PET-OMAD-S (machine-learned potential) predicts that HfGaS (P4/nmm, #129) has a cell volume per atom of 16.9 Å^3/atom. BEEF-vdW predicts that Zn4Hf4Bi3Sb (I4mm, #107) has an electronic density of states near the Fermi level (within about 0.4 eV) of 0.435 states/eV per atom. PET-OMAD-S (machine-learned potential) gives TaZrSi (Fmmm, #69) a G_VRH of 91.17 GPa, an E_Hill of 228.2 GPa, a ν_VRH of 0.251, a longitudinal acoustic velocity (polycrystalline average) of 5.318 km s⁻¹, a transverse elastic wave velocity in the polycrystal of 3.066 km s⁻¹ and a Debye temperature derived from elastic moduli of 393.1 K. DFT (PBEsol) gives Mg2V2O7 (C2/m, #12) a formation energy per atom of -2.61 eV atom⁻¹. As measured, Mg2V2O7 (phase not stated) has a formation enthalpy of -2842.2 kJ/mol (298 K). DFT (PBEsol) gives AgBa2TlI6 (R3) a static k value of 9.8. HSE06 hybrid DFT gives Ba2CuAuO4 (P4/mmm, #123) ((100)-plane biaxial strain: -2%) a calculated E_gap of 0.00 eV. HSE06+D3(BJ) gives BiSbTe2S (P2/m) an enthalpy of mixing ΔH_mix from the R-3m end members Bi2Te2S and Sb2Te2S of 2.738 meV per atom. MACE-MPA-0 (machine-learned potential) predicts that BaMgAl2Ga (F222, #22) has a highest Γ-point phonon frequency of the simulation cell of 293.1 cm-1 and an enthalpy of mixing ΔH_mix from the I-4m2 end members BaMgGa3 and BaMgAl3 of 26.72 meV per atom. r2SCAN meta-GGA predicts that Mg5HgS2Se2Te2 (P1) (remark: doubtful) has a harmonic average of the effective mass of holes over crystal directions of 0.735 m_e. vdW-DF-cx predicts that SnGe4 (Imma) (+1.2% biaxial strain in the (100) plane) has a calculated E_gap of 0.00 eV. vdW-DF-C09 predicts that In2Bi2S5 (P-3m1, #164) (fixed In2Bi2Se5 cell) has an electronic density of states near the Fermi level (within about 0.2 eV) of 0.265 states/eV per atom. DFT (PBEsol) gives La4Al4SeS (C2/m, #12) a bulk modulus K of 71 GPa. DFT-LDA gives rhombohedral MoS2 (ε = +2% along [1-100], all other strain components zero) an E_strained − E_unstrained of 5.110 meV per atom and a uniaxial stress (tension positive) of 4.772 GPa. r2SCAN meta-GGA gives RuPSe (P21/c) (at 3 GPa) a maximum distance from Se to its first-shell neighbors of 2.432 Å and a volume strain ε_V of -1.738 %. r2SCAN meta-GGA predicts that Fe3PdC (Pm-3m, #221) has a unit-cell parameter a of 3.867 Å, a density of 8.210 g/cm^3 and a mean nearest-neighbor separation of 2.094 Å. HISS gives In2Ga2AsP2Sb (P2) (+1% biaxial strain in the (100) plane) a calculated E_gap of 0.88 eV.